bulk fcc Cu without defects (tension normal to (55-1) at 0 K, lateral lattice fixed, no shear, smallest cell so no slip is possible, tensile stress positive) was studied in DFT-PBEsol, where its normal stress σn (ε = 18%) equals 21.2 GPa, its normal stress σn (ε = 21%) equals 22.1 GPa, its normal stress σn (ε = 24%) equals 22.7 GPa, its normal stress σn (ε = 27%) equals 22.9 GPa, its normal stress σn (ε = 30%) equals 22.9 GPa and its normal stress σn (ε = 33%) equals 23.0 GPa.